Simulation summary

1. isolated HfO2(100) slab of 8 cation layers cleaved from the bulk polar orthorhombic Pmn21 phase, indexed on a 3.4 × 5.1 × 3.8 Å cell, bare: HSE06 on r2SCAN+rVV10 geometries (remark: not checked against measurements; the k-mesh can miss a band edge) ionisation energy (mean of both faces) 6.30 eV, electron affinity (mean of both faces) 1.70 eV, calculated band gap (counting any surface states) 4.61 eV
2. a free-standing (111) film of 2 cation layers cut from monoclinic (P21/c) Hf0.5Zr0.5O2, Hf and Zr in alternate planes, bare: HSE06 on r2SCAN+rVV10 geometries (remark: not checked against measurements; the k-mesh can miss a band edge) ionisation energy (mean of both faces) 7.82 eV, electron affinity (mean of both faces) 2.31 eV, calculated band gap (counting any surface states) 5.51 eV
3. a free-standing (111) film of 3 cation layers cut from monoclinic (P21/c) ZrO2, in-plane lattice relaxed, with areas as cut, bare: r2SCAN+rVV10 (remark: the same calculation in HSE06 missed its lab check; the k-mesh can miss a band edge) ionisation energy (from the bulk band edge, mean of both faces) 7.24 eV